formula  system  functional  energy of substitution [eV]
NbSn<sub>3</sub>S<sub>8</sub>  antimony-on-niobium substitution (Sb<sub>Nb</sub>) in a sheet, 1 in 4  DFT (PBEsol)  1.81